DFT results

Q: What does N12 give for monoclinic BaO₁₈Pb₂V₆ (C2, monoclinic) (remark: doubtful: the cell and its end members may not have kept one structure)?
A: The energy of mixing from BaV2O6 and PbV2O6 in the C222 structure is -0.067 meV/atom.